Computed values

Ti5Se (C2/m), no spin; r²SCAN; density: 5.30 g/cm³; cohesive energy: 4.61 eV/atom; states at Fermi level: 0.915 per eV per atom
FeCo6Ge (P-6m2); r²SCAN; elongation of the equilibrium shape: 1.079; flatness of the equilibrium shape: 1; share of the equilibrium shape on its main form of face: 39 %; mean surface energy of the equilibrium shape: 1.82 J/m²; formation energy of a 5 nm particle: 0.218 eV per atom; sphericity of the equilibrium shape: 0.93